| formula | case | method | remark | result |
|---|---|---|---|---|
| Ru (0001), bare | reaction Ru(C6H6)(chd) → Ru(chd)* + C6H6* (Ru(C6H6)(chd) = (benzene)(1,3-cyclohexadiene)ruthenium) at a full inhibitor layer of aniline (bound by aniline → C6H6N* + ½ H2; 1.9 per nm²), 1.57 nm² of surface per supercell | rev-vdW-DF2//r2SCAN+rVV10 | not checked against measurements; a higher saddle may lie on the way; from a constrained structure, not a true saddle; the inhibitors move aside, over an unknown barrier; the top may be a constrained point on the way into the layer | energy of the transition state with respect to the separated reactants 0.16 eV; shift of the transition-state energy by the inhibitor, inhibited less uninhibited surface, each at its best site 2.72 eV |
| amorphous HfO2 with 6.7 OH per nm² | reaction O-H* + HfCp(OMe)3 → O-Hf(C5H5)(OMe)2* + MeOH (HfCp(OMe)3 = (cyclopentadienyl)trimethoxohafnium) at a full inhibitor layer of (dimethylamino)trimethylsilane (bound by SiMe3(NMe2) + H* → SiC3H9* + C2H7N; 2.5 per nm²), less one molecule per cell,, 1.19 nm² cell | r2SCAN+rVV10 | not checked against measurements; one patch of a glass that a learned potential made | energy of the transition state with respect to the separated reactants -0.77 eV; ΔE‡ (from the adsorbed state) 0.86 eV; shift of the transition-state energy by the inhibitor, inhibited less uninhibited surface, each at its best site 1.23 eV; ΔE_rxn (separated reactants → separated products) -0.26 eV |
| W (110), bare | reaction Hf(NMe2)4 → Hf(NMe2)3* + NMe2* (Hf(NMe2)4 = tetrakis(dimethylamido)hafnium) at a full inhibitor layer of octylphosphonic acid (bound by OctPO3H2 → PC8H18O3* + ½ H2; 5.4 per nm²), less one molecule per cell,, 1.48 nm² of surface per supercell | optB88-vdW//r2SCAN+rVV10 | not checked against measurements; a surface atom is drawn up, over an unknown barrier; from a constrained structure, not a true saddle; the inhibitors move aside, over an unknown barrier; the reference layer relaxed to a lower form | energy of the transition state with respect to the separated reactants 9.28 eV; ΔE‡ (from the adsorbed state) 10.02 eV; shift of the transition-state energy by the inhibitor, inhibited less uninhibited surface, each at its best site 12.25 eV |
| bare TiN(100) | reaction MoO2Cl2 → MoO2Cl2* (between the inhibitors) at a full inhibitor layer of p-toluidine (bound by toluidine → C7H8N* + ½ H2; 5.6 per nm²), less one molecule per cell,, 1.78 nm² cell | rev-vdW-DF2//r2SCAN+rVV10 | not checked against measurements; the top may be a constrained point on the way into the layer | energy of the transition state with respect to the separated reactants 1.10 eV; ΔE‡ (from the adsorbed state) 1.58 eV |